First-principles data

Formula & Symmetry & Case & Method & Remark & Result \\
\hline
amorphous InGaZnO4 & - & O atom (of a hydroxyl; neighbours In at 2.13 Å (which has 5 O), In at 2.19 Å (6 O); H at 0.979 Å; 0.98 Å from the defect) at interstitial H (charge +1; as a hydroxyl; nearest metals Zn at 2.3 Å, In at 2.5 Å, In at 2.6 Å, Ga at 2.8 Å and Zn at 3.0 Å), 1 eV broadening, energy scale calibrated to ZnO's measured peak & r2SCAN with a full core hole & such values missed their lab check; a learned potential made the glass & onset energy of the oxygen K-edge NEXAFS spectrum at the 0.25 Mb level 533.22 eV; O K-edge XAS intensity-weighted average energy (IWAE, 528–548 eV) 539.02 eV; energy position of peak 1 of 2 in the O K-edge X-ray absorption near-edge structure 535.6 eV; position of the 2nd of 2 oxygen K-edge absorption peaks 539.9 eV \\
La2Si2O7 in non-crystalline form & - & reaction La-O + H2O → La-OH + H-O of one molecule with one La-O bond, at one 2.51 Å bond picked as typical, with the attacked La bonded to 7 O, and the leaving O to 1 Si and 2 La at angles of 97° and 136° to the bond, at the transition state & r2SCAN+rVV10 & a learned potential made the glass; other bonds change too & Bader charge on La at the site of attack 2.20 e; net Bader charge on the departing O -1.47 e; Bader charge of the molecule-derived O -1.29 e; AIM charge on the hydrogen atom being transferred 0.65 e \\
HfZrO4 & Pc & Mn on Hf's site, net spin 4 μB at charge -1 and 5 μB at charge -2 & DD-r2SCAN & such values missed their lab check & vertical transition energy for radiative electron capture, initial charge state -1 1.79 eV; vertical absorption energy for exciting an electron from the defect at charge -2 to the conduction band 4.76 eV \\
InCl3 adsorbed on fluorinated monoclinic HfO2(-111), with 18.3 F per nm² & - & coverage 0.76 per nm², intact & HSE06-D3//r2SCAN+rVV10 & not checked against measurements; partly dissociated, with a bond stretched by over 18%; counts from the monomer, though the vapour can be largely dimers; the surface is metastable, as it has a lower form; a bond of the surface opens & energy of adsorption, negative when adsorption is favorable -1.27 eV \\
gaseous HfF3(OH)⁺ & - & doublet, cation of: trifluoro(hydroxo)hafnium & ωB97X-D3(BJ) & - & Hf–F distance (center to ligand) 1.862 angstrom; interatomic distance d(Hf-O) 2.266 angstrom; smallest fluorine–hafnium–fluorine angle 113 deg; ∠(F–Hf–F)_max 114 deg; θ_min(F–Hf–O) 102 deg; widest F–Hf–O angle 109 deg \\
rutile TiO2 with 2 Sc_Ti and 1 V_O per 16-f.u. cell & - & lowest arrangement found, stress-free, space group P1, the ideal rutile cell's axes a ≤ b & LDA & not checked against measurements; the rutile cell can't hold a distortion that may lower it; the cell is polar, so this may be a frozen ferroelectric's response; undoped rutile TiO2 comes out much too soft; includes local shifts around the defects & P_ion (formal charges) 6.6 μC/cm2 \\
α-cristobalite SiO2(101) with 4.9 single silanols per nm² & - & ordered monolayer of the silanetriol C11H27NO3Si (O-H* + R-Si(OH)3 → O-Si(OH)2R* + H2O, R = 11-aminoundecyl), 4.9 molecules per nm², 2 per cell & optB88-vdW on rev-vdW-DF2 geometries & not checked against measurements; the silanes aren't cross-linked & average reaction energy per adsorbate (uncoated surface and gas as reference, negative = favourable) -2.09 eV \\
Ru & P63/mmc & Cu on Ru's site at the coherent twin boundary on (10-11) & PBEsol on r2SCAN geometries & not checked against measurements & ΔE_seg (smaller-volume site in the fault plane, negative = segregation favored) -0.427 eV \\
gaseous WH3Cp & - & - & r2SCAN-D4//ωB97X-D3(BJ) & a ground state's spin is unsure; strong spin-orbit coupling is left out & ES − ET 3.3 kJ/mol \\
θ-TaN(0001), with a full layer of NH in the places of the next N & - & reaction N-H* + HfCl4 → N-HfCl3* + HCl, 0.89 nm² cell & RPBE//r2SCAN+rVV10 & not checked against measurements; its electronic state is in doubt & ΔEr for forming the adsorbed products from the non-interacting reactants 0.25 eV; reaction energy including product desorption, relative to the separated reactants 0.28 eV; by-product desorption energy 0.03 eV \\
amorphous TiO2 with 4.1 OH per 100 Å² of surface & - & reaction O-[C4H12NSi]* + Hf(NMe2)4 → O-Hf(NMe2)3* + [C4H12NSi]NMe2* (Hf(NMe2)4 = tetrakis(dimethylamido)hafnium) at a full inhibitor layer of bis(dimethylamino)dimethylsilane (bound by SiMe2(NMe2)2 + H* → SiC4H12N* + C2H7N; 2.0 per nm²), 1.46 nm² cell, gas at 10 Pa & transition-state theory on optB88-vdW//r2SCAN+rVV10 & not checked against measurements; from a constrained structure, not a true saddle; one patch of a glass that a learned potential made; the true top may be higher; with estimated vibrations & log10 k_fwd (k_fwd in s⁻¹, adsorbed reactant) at 250 °C -1.3 \\
nickel disilicide & Fm-3m & C randomly substituted for Si, 12.1 per 100 lattice sites, or 18% of the Si sites, atoms at rest, averaged over directions & LDA + Kubo-Greenwood on PBEsol geometries & not checked against measurements; the lattice partly rebuilt itself on relaxing; a cell changed shape, which a film might not allow; not fully relaxed & residual resistivity ρ0 180 uOhm cm; residual resistivity per unit defect concentration 15 μΩ cm per % of sites \\
(0001) surface of β-Si3N4 with NH2 and NH coverages of 6.0 and 6.0 nm⁻² & - & surface N atom (bonded to 2 H and Si, and to Ga of the adsorbate; donating an H bond to N; level with the adsorbate-free surface's top heavy atom) beside the adsorbed product of the step N-GaEt2* + NH3 → N-GaEt(NH2)* + C2H6 (earlier: GaEt3 binds at N-H and loses Et as C2H6), coverage 0.67 per nm² & r2SCAN ΔSCF on r2SCAN+rVV10 geometries & its lab check passed, but had no case like this; the product may have lower forms & N 1s core-level binding energy (CLBE, from the surface's pre-adsorption vacuum level, aligned to one measured peak) 403.01 eV; nitrogen 1s core-electron binding energy shift (ΔCEBE) from the same level in the substrate 2.59 eV; N 1s initial-state shift vs. the substrate line 1.91 eV; N 1s final-state shift vs. the substrate line 0.68 eV \\
Sr/Hf co-substituted wurtzite AlN with cation-site fractions of 25% Sr and 25% Hf & - & stress-free, one quasi-random Al24Sr12Hf12N48 cell, single domain & r2SCAN+rVV10 & this method missed its lab check & d33 20.7 pm/V; d31 -7.7 pm/V; d15 -5.0 pm/V; effective d33,f of a film clamped by its substrate, along c 10.87 pm/V \\
p(2×2)-O/Ir(111) (0.25 ML, fcc hollow) & - & Cl atom (bonded to Si, and to Ir of the surface) of intact adsorbed Si2Cl6, coverage 0.98 per nm² & RPBE ΔSCF on r2SCAN+rVV10 geometries & its lab check passed, but had no case like this; at best metastable, as a reacted form is lower & Fermi-referenced Cl 2p3/2 XPS binding energy calibrated to a single measured peak 199.58 eV \\
phosphosilicate glass with one P to eight Si (modelled as Si32P4O74) & - & reaction Si-O + HBr → Si-Br + H-O of one molecule with one Si-O bond, at one 1.61 Å bond picked as typical, with the attacked Si bonded to 4 O, and the leaving O to 2 Si at an angle of 162° to the bond & PBE0-D3(BJ) on r2SCAN+rVV10 geometries & the same calculation in r2SCAN+rVV10 missed its lab check on reaction energies; the glass is a bond-switching model; the attacked bond doesn't fully break & ΔEr with respect to the isolated gas molecule and the empty glass host (exothermic if < 0) 1.33 eV \\
dissociative electron capture by gaseous CBr2I2 to give CBr2I⁻ and atomic iodine & - & - & r2SCAN-D4//ωB97X-D3(BJ) & not checked against measurements & minimum energy thermochemically required for the reaction at 0 K -0.92 eV \\
bare TiN(100) & - & bis(ethylbenzene)molybdenum adsorbed on a full inhibitor layer of pyridine (bound by pyridine → C5H4N* + ½ H2; 4.5 per nm²), less one molecule per cell,, 1.78 nm² cell, gas at 10 Pa & transition-state theory on optB88-vdW//r2SCAN+rVV10 & not checked against measurements; a structure isn't fully relaxed; with estimated vibrations & log₁₀ of the equilibrium fractional surface coverage of the undissociated molecule at 250 °C, reactions excluded -6.8 \\
H atom transfer from adsorbed CHOH to the Si-terminated (112) surface of tetragonal MoSi2, leaving COH* & - & - & rev-vdW-DF2 & this method missed its lab check; the surface itself rearranges & activation energy (Ea) relative to the adsorbed reactant state 1.10 eV \\
aqueous half-reaction [MoF3(OH)(H2O)2] + e⁻ ⇌ [MoF3(OH)(H2O)2]⁻ & - & - & r2SCAN-D4/SMD//B3LYP-D4 with no outer waters and a literature proton hydration energy & the same calculation in ωB97M-V/SMD missed its lab check; the method's mean absolute error on like measurements is 0.26 V & standard reduction potential E° versus the standard hydrogen electrode -0.95 V \\
vapor-phase SiH2 insertion into a bond of YCl3 producing Y(SiH2Cl)Cl2 & - & - & PW6B95-D3(BJ)//ωB97X-D3(BJ) & the same calculation in ωB97M-V missed its lab check on transition metals' reaction enthalpies; the bond is only partly broken in the product & ΔH_rxn at 298 K -168.0 kJ/mol \\
SnF4 (001) & - & reaction Sn* + F* + Sn(acac)2(g) → Sn(acac)* + SnF(acac)(g) at a top Sn atom (originally bonded to 6 F), 1.65 nm² cell & r2SCAN+rVV10 & not checked against measurements & reaction energy of the ligand's uptake -0.83 eV \\
H2Se adsorbed on hydroxylated monoclinic ZrO2(-111), with 4.5 bridging OH per nm² & - & coverage 0.75 per nm², intact & r2SCAN+rVV10 & not checked against measurements; at best metastable, as a reacted form is lower in r2SCAN+rVV10 & energy of adsorption, negative when adsorption is favorable -0.68 eV \\
single hydrogen atom at an oxygen vacancy site in amorphous In-Ga-Zn oxide, cation ratio In:Ga:Zn = 4:2:3 & - & 17 sampled sites that can trap electrons, Fermi level at the conduction band minimum & HSE06 & a learned potential made the glass; not checked against measurements & percentage of sites whose stable charge state is +1 100 % \\